DFT results

When the etch step (*N)2(*NH)Sn(NH2) + HF(g) + H2O(g) → (*N)2(*NH)SnF + H2O(g) + NH3(g) (HF replacing NH2, with H2O as the proton's relay; Sn in place of the reacting Si atom) on β-Si3N4(0001) with 6.0 NH2 and 6.0 NH per nm² (1.50 nm² cell) is calculated with RPBE//r2SCAN+rVV10 (remark: r2SCAN+rVV10 missed its lab check on barriers; a proton is already shared or passed in the adsorbed state), the activation barrier (from the adsorbed state) is 0.38 eV.
We ran r2SCAN+rVV10 on the etch step (*O)SiCl3 + HCl(g) + H2O(g) → *OH + H2O(g) + SiCl4(g) (HCl breaking the last Si-O back bond, with H2O as the proton's relay; once the site has reacted with 1 HCl) on OH-terminated α-quartz SiO₂(0001) (geminal silanols, 9.7 OH/nm²) (cell area 1.44 nm²) (remark: this method missed its lab check on barriers; a higher saddle may lie on the way; a proton is already shared or passed in the adsorbed state) and found that its activation barrier (from the adsorbed state) is 1.40 eV.